crystal & space group & method & formation energy from the elements [eV per atom] \\
\hline
tetragonal ZrIrRhIn & I-4m2 & LDA & -0.73 \\